Crystal	Symmetry	Functional	Result
Li7GaSi	P3m1	DFT-r2SCAN	volume 15.5 Å³ per atom
Rb₂Na₃InS₄	P4₂/mcm	DFT-PBE	density 2.69 g/cm³; energy above competing phases 20 meV/atom; cohesive energy 2.97 eV/atom
Li5TlS4	R-3m	DFT-r2SCAN	energy of formation -1.17 eV per atom
NaMn₂AsS	P2/m	DFT-r2SCAN	volume 20.8 Å³ per atom